With DFT (PBE), we obtain for Al3Ir (space group Pm-3m, no. 221) a volume of 14.5 Å3/atom.

Calculations on ordered Si0.5Ge0.5O2 (space group Cmmm, no. 65) (under biaxial strain of -1.5% in the (001) plane) with DFT (PBEsol) yield a volume of 8.4 Å3/atom.

Calculations on ordered AlP0.25As0.75 (space group P3m1, no. 156) with DFT (LDA) yield a volume of 21.7 Å3/atom.

Calculations on ordered HfSn0.5Si0.5O4 (space group I-4m2, no. 119) (under biaxial strain of +1.5% in the (001) plane) with DFT (PBE) yield a volume of 12.4 Å3/atom.